Calculated properties

When α-lithium aluminum oxide is calculated with HSE06@PBE, the calculated band gap is 8.0 eV.

We ran GGA-PBE on InSn [Cmme, orthorhombic] and found that its lattice constant a is 4.571 Å, its lattice constant b is 4.639 Å, its lattice constant c is 10.54 Å, its density is 6.937 g/cm³, its mean distance to the nearest neighbour is 3.256 Å and its shortest distance from Sn to another atom is 3.256 Å.

Measurements on unstrained TiO2 (anatase, I41/amd) find a hole mass of 0.8 m_e (298 K). When alpha-PbO2-type titanium dioxide (+2% isotropic strain within the (100) plane) is calculated with LDA, the hole mass (harmonic mean over directions) is 0.977 m_e, the energy relative to the unstrained cell is 7.363 meV/atom and the mean in-plane stress, positive in tension is 6.171 GPa.

We ran rev-vdW-DF2 on Ge2SbAlTe5 [P3m1, trigonal] (at a pressure of 1 GPa) and found that its lattice constant a is 4.158 Å, its lattice constant c is 16.70 Å, its density is 6.190 g/cm³, its mean distance to the nearest neighbour is 2.896 Å, its shortest distance from Ge to its first shell of neighbours is 2.902 Å and its change in volume is -2.348 %.

When InGaN2 [P-4m2] (+1% biaxial strain in the (001) plane) is calculated with GFN1-xTB (tight binding), the lowest optical phonon at the zone centre (negative if imaginary) is 103.6 cm⁻¹.

We ran LDA on ordered Ga0.5Al0.5As [Cm, monoclinic] (+1.6% [100] uniaxial strain, lateral dimensions fixed) and found that its mean electron effective mass is 0.05 m_e.

We ran GGA-PBE on Ga2NP [P3m1, trigonal] (+2% isotropic strain within the (0001) plane) and found that its lattice constant a is 3.625 Å, its lattice constant c is 5.855 Å, its density is 4.597 g/cm³, its mean distance to the nearest neighbour is 2.105 Å, its shortest distance from Ga to its first shell of neighbours is 1.980 Å and its longest distance from Ga to its first shell of neighbours is 2.384 Å.

In experiments on TaC (Fm-3m), a = 4.441 Å (fcc, 298 K) and the density is 14.5 g/cm³ (fcc). We ran GGA-PBE on rock-salt tantalum carbide [Fm-3m, cubic] and found that its lattice constant a is 4.479 Å, its density is 14.27 g/cm³ and its mean distance to the nearest neighbour is 2.239 Å.

When SnAl2HfO6 [P4/mmm] is calculated with WC, the hole mass (harmonic mean over directions) is 0.381 m_e.

When PZT 50/50 (Pb2ZrTiO6) [I4/m, tetragonal] is calculated with r²SCAN (remark: doubtful: it includes the strain energy of another functional's geometry), the formation energy is -2.7 eV/atom.

We ran GGA-PBEsol on SnSi5 [P3m1, trigonal] and found that its formation energy is 0.1 eV/atom.

When CsTlI2 [P4/mmm, tetragonal] is calculated with GGA-PBE, the formation energy is -1.2 eV/atom.